Computed values

* rutile TiO2, substitutional Al impurity at the Ti site, charge +1, spin 1, about Cs symmetry, nucleus: Ti with 6 O at 1.83 to 2.15 Å, 2.15 Å from the atom with the most spin: hybrid DFT (HSE06) isotropic HFCC of titanium-47 3.06 MHz, ⁴⁷Ti anisotropic hyperfine coupling b (A∥ = a + 2b) -0.08 MHz, ⁴⁷Ti quadrupolar coupling constant 21.9 MHz, η 0.76, net spin within the atom's Voronoi cell -0.033 electrons, site-projected net spin of s character (PAW sphere) -0.002 electrons